First-principles data

## HfTa₂W₄ [P1, No. 1]
r2SCAN results
calculated band gap: 0.00 eV

## CuSn₂O₃ [P2₁/m, No. 11]
r2SCAN+rVV10 results
calculated band gap: 0.00 eV

## Ba2ZnMoO6 [R-3m]
DD-r2SCANH with spin-orbit coupling results
calculated band gap: 4.26 eV

## AuInMoS₄ [P1, No. 1]
r2SCAN+rVV10 results
calculated band gap: 1.38 eV